Calculated properties

When Mo2P3 in #187 is calculated with r²SCAN, the average energy of the filled Mo d states is -3.48 eV.